We ran DFT (r2SCAN) on an O atom (bonded to 1 In and 2 Ga; 2.64 Å from the defect) at an O vacancy holding one H (charge +1; as H on metal; the missing O was bonded to 2 In and 1 Ga; nearest metals Ga at 2.0 Å, In at 2.1 Å, In at 2.7 Å, Ga at 3.0 Å and Zn at 3.3 Å) in low-density a-InGaZnO₄ (ρ = 5.53 g/cm³) (remark: not checked against measurements; a learned potential made the glass; without the cell's charged background, about 0.2 eV higher per unit of positive charge; with the core hole its sign may differ) and found that its initial-state contribution to the O 1s binding energy shift from the average over O atoms in the defect-free film is 0.10 eV and its O 1s BE shift (initial state only, same atom, defective minus pristine) is 0.44 eV.